DFT results

At the PET-MAD-S 1.6 (machine-learned potential) level, orthorhombic NbW2Mo2 (Fmmm, orthorhombic) shows a bulk modulus of 186 GPa. At the MACE-MPA-0 (machine-learned potential) level, GeSi7C8 (R3m) shows a bulk modulus of 210 GPa. At the DFT (PBEsol) level, YSc2InN4 (P4/mmm) shows a bulk modulus of 188 GPa. According to MACE-MPA-0+D3(BJ) (machine-learned potential), tetragonal Zn4GeSi3As8 (P-4, tetragonal) has a bulk modulus of 76 GPa. According to MACE-MPA-0 (machine-learned potential), hexagonal SmNd (P63/mmc, hexagonal) has a bulk modulus of 33 GPa. According to rev-vdW-DF2, rhombohedral NiBr2 (R-3m, rhombohedral) has a bulk modulus of 27 GPa. As measured, it has a bulk modulus of 26.8 GPa. According to DFT (PBE), trigonal CdHgZnS3 (P3m1, trigonal) has a bulk modulus of 56 GPa. At the PET-OMAD-S (machine-learned potential) level, monoclinic Pb5Sn5S6Te4 (Cm, monoclinic) shows a bulk modulus of 38 GPa. According to PET-OMat-S (machine-learned potential), monoclinic Ag3PbP7 (P21/m, monoclinic) has a bulk modulus of 42 GPa. At the PET-MAD-S 1.6 (machine-learned potential) level, hexagonal TaGeC2 (P63mc, hexagonal) shows a bulk modulus of 183 GPa. According to GFN1-xTB (tight binding), tetragonal CGeSi14 (P-42m, tetragonal) has a bulk modulus of 94 GPa. At the PET-OMAD-S+D3(BJ) (machine-learned potential) level, trigonal Mo3SnS5Se3 (P3m1, trigonal) shows a bulk modulus of 68 GPa. According to MACE-MPA-0+D3(BJ) (machine-learned potential), triclinic RbBH8O7 (P-1, triclinic) has a bulk modulus of 21 GPa. According to SevenNet-l3i5 (machine-learned potential), FeYAsS (P4/nmm) (remark: doubtful: it relaxed to a cell whose proportions differ from the given one's by over 8%) has a bulk modulus of 78 GPa. At the PBE+D4 level, ZnO shows a bulk modulus of 137 GPa. In experiments on it, the bulk modulus is 139.4 GPa (adiabatic). At the DFT (PBEsol) level, cubic Ga4As3P (P-43m, cubic) shows a bulk modulus of 72 GPa. At the MACE-MPA-0+D3(BJ) (machine-learned potential) level, tetragonal ZnLa2O4 (I4/mmm, tetragonal) shows a bulk modulus of 145 GPa. According to MACE-MPA-0 (machine-learned potential), PrN (Fm-3m) has a bulk modulus of 144 GPa. At the MACE-MPA-0 (machine-learned potential) level, monoclinic KTiHf2O6 (C2/m, monoclinic) shows a bulk modulus of 87 GPa. At the PET-OMAD-S+D3(BJ) (machine-learned potential) level, monoclinic BiSbTe3 (P21/m, monoclinic) shows a bulk modulus of 45 GPa. According to GFN1-xTB (tight binding), Ga6P5As (Cm) has a bulk modulus of 57 GPa. According to SevenNet-0 (machine-learned potential), trigonal GaAlN2 (P3m1, trigonal) has a bulk modulus of 187 GPa. At the Stillinger-Weber (force field) level, CdZnTe2 (P3m1) shows a bulk modulus of 49 GPa. At the MACE-MPA-0 (machine-learned potential) level, monoclinic BiSb6 (C2/m, monoclinic) shows a bulk modulus of 32 GPa.